First-principles data

AlN(0001), with three F for every four top Al atoms, surface Al atom (bonded to 3 N and F; 1.8 Å below the adsorbate-free surface's top heavy atom) beside intact adsorbed EtSH, coverage 1.00 per nm² by r²SCAN on r²SCAN+rVV10 geometries (remark: the slab has an unscreened polarization field; a bond of the surface opens) → net Bader charge of the aluminum atom in the ground state 2.42 e, net Bader charge of the core-ionized aluminum atom, core-hole charge included 2.69 e